Co6Ti2ZrGe3 (Immm)
functional: PBEsol
excess enthalpy over a mechanical mixture of Fm-3m TiCo2Ge and Fm-3m ZrCo2Ge: 9.121 meV per atom
Hill-averaged Poisson ratio: 0.322
polycrystalline longitudinal sound velocity: 6.049 km s⁻¹
shear sound speed (polycrystalline): 3.097 km s⁻¹
Θ_D (elastic): 445.4 K